DFT results

Q: What does PBEsol give for trigonal BaLuO6Cl (space group P312) (remark: doubtful)?
A: The hole effective mass (harmonic mean over directions) is 3.375 m0.

Q: What does r²SCAN give for Sc7GaN8 (space group I4/mmm)?
A: The hole effective mass (harmonic mean over directions) is 0.366 m0.

Q: What does mBJ give for Al4C2SSe (space group I-4)?
A: The hole effective mass (harmonic mean over directions) is 0.531 m0.

Q: What does r²SCAN give for triclinic In2Ga2Al2Sb5As (space group P1)?
A: The hole effective mass (harmonic mean over directions) is 0.105 m0, the highest phonon frequency at q = 0 for the cell used in the calculation is 324.8 cm^-1 and the ΔE_mix vs. Cc InGaAlAs3 and Cc InGaAlSb3 is 8.190 meV per atom.

Q: What does PBEsol+U+SOC give for rhombohedral BaVF6 (space group R-3m) (remark: doubtful)?
A: The hole effective mass (harmonic mean over directions) is 5.750 m0.

Q: What does vdW-DF3-opt2 give for SrV2O6 (space group C2/m) (remark: doubtful: it relaxed to a cell whose proportions differ from the given one's by over 8%)?
A: The hole effective mass (harmonic mean over directions) is 3.681 m0.

Q: What does LDA give for tetragonal Ca2GaNbO6 (space group I4/m) (remark: doubtful)?
A: The hole effective mass (harmonic mean over directions) is 2.227 m0.

Task: estimate the PBEsol result for cubic KPN2 (space group Fd-3m) (remark: doubtful).
Answer: hole effective mass (harmonic mean over directions) 0.710 m0

Q: What does r²SCAN give for rhombohedral Sc5Y3N8 (space group R-3m)?
A: The hole effective mass (harmonic mean over directions) is 0.394 m0.

Q: What does LDA give for HfV3S6 (space group R-3)?
A: The hole effective mass (harmonic mean over directions) is 1.794 m0.

Task: estimate the BEEF-vdW result for monoclinic ordered InSe0.75S0.25 (space group Cm).
Answer: hole effective mass (harmonic mean over directions) 0.290 m0

Task: estimate the v2-sregTM result for half-Heusler TiIrSb (space group F-43m).
Answer: hole effective mass (harmonic mean over directions) 0.590 m0

Q: What does rev-vdW-DF2 give for monoclinic NaHfZrN3 (space group C2/m) (remark: doubtful)?
A: The hole effective mass (harmonic mean over directions) is 0.481 m0.

Task: estimate the r²SCAN result for tetragonal BeMgGeTe4 (space group I-4).
Answer: hole effective mass (harmonic mean over directions) 0.331 m0

Q: What does r²SCAN give for KNaCdSe2 (space group I-4m2)?
A: The hole effective mass (harmonic mean over directions) is 0.577 m0.

Q: What does r²SCAN give for tetragonal AgCuMgSnTe4 (space group I-4)?
A: The hole effective mass (harmonic mean over directions) is 0.180 m0.

Q: What does PBEsol+SOC give for trigonal NaLi2InP2 (space group P-3m1)?
A: The hole effective mass (harmonic mean over directions) is 0.717 m0.

Q: What does r²SCAN give for rhombohedral ordered Sr0.5Ba0.5F2 (space group R-3m) (remark: doubtful)?
A: The hole effective mass (harmonic mean over directions) is 4.258 m0.

Task: estimate the MS-PBEl result for rhombohedral LaScCS (space group R3m).
Answer: hole effective mass (harmonic mean over directions) 0.497 m0

Task: estimate the MS2 result for RbSrCO3F (space group P-6m2) (remark: doubtful).
Answer: hole effective mass (harmonic mean over directions) 2.055 m0

Task: estimate the MS0 result for monoclinic HfSnS3Se (space group Pm) (remark: doubtful).
Answer: hole effective mass (harmonic mean over directions) 0.621 m0

Q: What does HLE16 give for rhombohedral Ag3AuTe2 (space group R32) (remark: doubtful)?
A: The hole effective mass (harmonic mean over directions) is 1.101 m0.

Task: estimate the r²SCAN result for trigonal Mg5HgSe4Te2 (space group P3m1).
Answer: hole effective mass (harmonic mean over directions) 0.451 m0

Task: estimate the HISS result for monoclinic Cd3In2GaP3Se3 (space group Cm).
Answer: hole effective mass (harmonic mean over directions) 0.237 m0, Voigt–Reuss–Hill shear modulus 30.09 GPa, VRH Young's modulus 78.56 GPa, highest phonon frequency at q = 0 for the cell used in the calculation 362.4 cm^-1, ΔE_mix vs. R3m CdInPSe and R3m CdGaPSe -2.468 meV per atom and ν (Hill average) 0.305

Task: estimate the MVS result for cubic Au3TaTe4 (space group P-43m).
Answer: hole effective mass (harmonic mean over directions) 0.376 m0

Q: What does LDA give for monoclinic Ag2CuGaF6 (space group C2/m) (remark: doubtful)?
A: The hole effective mass (harmonic mean over directions) is 2.749 m0.

Task: estimate the LDA result for tetragonal Na2GaAlO4 (space group I-4) (remark: doubtful).
Answer: hole effective mass (harmonic mean over directions) 2.890 m0

Q: What does r²SCAN give for orthorhombic Li3H2F (space group Immm)?
A: The hole effective mass (harmonic mean over directions) is 0.930 m0.

Q: What does r²SCAN give for tetragonal CsMg4Bi3 (space group P4/mmm)?
A: The hole effective mass (harmonic mean over directions) is 0.724 m0.

Task: estimate the rVV10 result for hexagonal TeAsBr (space group P63mc).
Answer: hole effective mass (harmonic mean over directions) 0.503 m0, Voigt–Reuss–Hill shear modulus 16.98 GPa, VRH Young's modulus 43.11 GPa, elastic modulus C11 64.66 GPa and elastic modulus C12 23.08 GPa

Q: What does SG4 give for tetragonal barium sulphate (space group I41/amd) (remark: doubtful)?
A: The hole effective mass (harmonic mean over directions) is 5.635 m0.

Q: What does AK13 give for tetragonal MgIn2SnS4 (space group I-42m)?
A: The hole effective mass (harmonic mean over directions) is 0.705 m0.